Computed values

Compound & Symmetry & Method & Hole mass (along [101]) [m_e] \\
\hline
monoclinic CaRuF$_6$ & C2/m, No. 12 & r2SCAN+rVV10 & 6.5 \\